First-principles data

Pt₉Zn₂Sn (P4/mmm) | r²SCAN | bulk modulus 230 GPa
Y₅AuZn₄ (P4/mmm) | r²SCAN | bulk modulus 70 GPa